Computed values

Compound	Case	Theory	Remark	Core-level C 1s binding-energy shift (relative to C bonded to H, C and N in gaseous imidazole, 1.37 and 1.37 Å from its heavy neighbours) [eV]	Initial-state part of the C 1s shift (relative to C bonded to H, C and N in gaseous imidazole, 1.37 and 1.37 Å from its heavy neighbours) [eV]	Final-state (screening) part of the C 1s shift (relative to C bonded to H, C and N in gaseous imidazole, 1.37 and 1.37 Å from its heavy neighbours) [eV]
amorphous SiO2 surface at a coverage of 4.1 F atoms per nm²	C atom (bonded to H, C and N; one of 2 alike) of intact adsorbed imidazole, coverage 0.69 per nm²	r2SCAN ΔSCF on r2SCAN+rVV10 geometries	not checked against measurements; one small patch, and a learned potential made the glass; the surface is metastable, as it has a lower form	1.34	2.29	-0.95